crystal  space group  functional  result
Mg2Hg4Te3Se3  P1  HSE06  average distance from Se to its 4 nearest neighbors 2.671 Å
Ge1 Li2 Mg1 S3 Se1  P1  r2SCAN  average distance from Se to its 4 nearest neighbors 2.505 Å
Cd4 O3 Se1  Cm  r2SCAN  average distance from Se to its 4 nearest neighbors 2.636 Å; average distance from O to its 4 nearest neighbors 2.278 Å
Cd4 S2 Se1 Te1  Pm  HSE06  average distance from Se to its 4 nearest neighbors 2.678 Å; average distance from S to its 4 nearest neighbors 2.568 Å
Cu2 S2 Se2 Sn1 Zn1  Pmn21  r2SCAN  average distance from Se to its 4 nearest neighbors 2.468 Å
Cd4 S1 Se2 Te1  Pm  HSE06  average distance from Se to its 4 nearest neighbors 2.669 Å; average distance from S to its 4 nearest neighbors 2.593 Å
Cu1 Ga1 Se1 Te1  Cc  r2SCAN  average distance from Se to its 4 nearest neighbors 2.439 Å; average distance from Te to its 4 nearest neighbors 2.596 Å
Be4 S3 Se1  Amm2  HSE06  average distance from Se to its 4 nearest neighbors 2.199 Å
Cd3 Mg1 S2 Se1 Te1  Cm  r2SCAN  average distance from Se to its 4 nearest neighbors 2.627 Å; average distance from Te to its 4 nearest neighbors 2.782 Å
Ag2ZnSiS2Se2  C2  HSE06  average distance from Se to its 4 nearest neighbors 2.531 Å
Cd4 Mg2 S1 Se3 Te2  P1  PBEsol  average distance from Se to its 4 nearest neighbors 2.625 Å
Mg2Cd3Se3S2  Cm  PBEsol  average distance from Se to its 4 nearest neighbors 2.601 Å; average distance from S to its 4 nearest neighbors 2.504 Å